DFT results

* Si0.5Ge0.5(100)-(2×1), with one H on each dimer atom, then modified (H replaced by F: 6.5 per nm²), recoil ejection of SiF3 from the surface, kick along the outward normal to the group SiF3 as a whole, which has 1 Si-Ge bond to the surface and whose Si lies 0.98 Å below the highest atom, 1.22 nm² cell at 0 K, one trajectory after a recoil of 3.594 eV: r2SCAN molecular dynamics force pulling the SiF3 back (at 20.82 fs) 2.02 eV/Å, force pulling the SiF3 back (at 40.43 fs) 1.99 eV/Å, force pulling the SiF3 back (at 69.85 fs) 1.69 eV/Å, force pulling the SiF3 back (at 112.35 fs) 0.77 eV/Å, force pulling the SiF3 back (at 184.27 fs) 0.12 eV/Å